Computed values

With r²SCAN, we obtain for a (010) slab of Ni2CoNaO6 (C2/m, #12) (12.5 Å thin film) a magnetic moment per atom of 0.1 μB per atom. With LDA, we obtain for Ni6RhW (I4/mmm, #139) a magnetic moment per atom of 0.0 μB per atom. With GGA-PBEsol, we obtain for Ag3Pd4Ni (Fmmm, #69) a magnetic moment per atom of 0.1 μB per atom. Calculations on a thin (001)-oriented layer of PtNi (thickness ≈ 8 Å, Co substituted for the outermost Ni) with GAM yield a magnetic moment per atom of 0.9 μB per atom. With r²SCAN, we obtain for Pt4Ni5 (I4/mmm) a magnetic moment per atom of 0.6 μB per atom. With r²SCAN+D3(BJ)-ATM, we obtain for a (010) slab of RhCs4O4 (C2/m, #12) (9.9 Å thin film) a magnetic moment per atom of 0.3 μB per atom. Calculations on a (110) slab of CoFe2Mn (Pmm2, #25) (7.9 Å thin film) with r²SCAN yield a magnetic moment per atom of 2.8 μB per atom. With r²SCAN, we obtain for a (101) slab of Co4LaCaAs4 (P4/mmm, #123) (14.8 Å thin film) (remark: doubtful: the cells may be in different spin or electronic states, so their differences needn't come from the stated change) a magnetic moment per atom of 0.3 μB per atom. Calculations on a thin (100)-oriented layer of CoIr4Ru4 (approximately 8 Å thick, indexed in the unit cell of the ordered structure) with MS-B86bl yield a magnetic moment per atom of 0.2 μB per atom. Calculations on a (100) slab of Pd6MnMg (I4mm, #107) (7.8 Å thin film) with r²SCAN yield a magnetic moment per atom of 0.6 μB per atom. With r²SCAN, we obtain for a thin (100)-oriented layer of NiFeCaAs2 (thickness ≈ 8 Å, Sb substituted for the outermost As) a magnetic moment per atom of 0.6 μB per atom. Calculations on PuAs (Fm-3m, #225) with r²SCAN yield a magnetic moment per atom of 2.5 μB per atom. Measurements on it find a saturation moment per atom of 0.175 μB. Calculations on a (110) slab of CrNaRb2F6 (Fm-3m, #225) (8.9 Å thin film) with r²SCAN yield a magnetic moment per atom of 0.3 μB per atom. Calculations on a (110) slab of AuNiPt4 (P4/mmm, #123) (7.8 Å thin film) with WC yield a magnetic moment per atom of 0.2 μB per atom. Calculations on the (100) surface of Nb2Fe (I4/mmm) (6.2 Å film) with HSE yield a magnetic moment per atom of 0.8 μB per atom. Calculations on the (110) surface of MoCo2Al (Fm-3m) (6.2 Å film) with r²SCAN yield a magnetic moment per atom of 0.7 μB per atom. Calculations on a (10-11) slab of Zn2Cu2PdTi2 (R-3m, #166) (3.6 Å thin film) with r²SCAN yield a magnetic moment per atom of 0.4 μB per atom. Calculations on the (100) surface of ScCoNiGe2 (I-4m2) (3.8 Å film) with GGA-PBEsol (remark: doubtful) yield a magnetic moment per atom of 0.0 μB per atom. Calculations on fcc Co with r²SCAN yield a magnetic moment per atom of 1.8 μB per atom. When it is measured, the saturation moment per atom is 1.7 μB (fcc, approximate value). Calculations on the (001) surface of Mn2Ni4Zn3 (C2/m) (14.7 Å film) with HISS yield a magnetic moment per atom of 1.1 μB per atom. Calculations on Fe2VC (Pna2_1, #33) with vdW-DF (remark: doubtful) yield a magnetic moment per atom of 0.6 μB per atom. With r²SCAN+D3(BJ)-ATM, we obtain for a (001) slab of Ir2V (I4_1/amd, #141) (5.8 Å thin film) a magnetic moment per atom of 0.3 μB per atom. With r²SCAN, we obtain for a (100) slab of MoFr2OCl5 (I4mm, #107) (7.3 Å thin film) a magnetic moment per atom of 0.1 μB per atom. Calculations on the (001) surface of K2NiF4 (I4/mmm) (19.4 Å film) with r²SCAN (remark: not the ground state) yield a magnetic moment per atom of 0.3 μB per atom.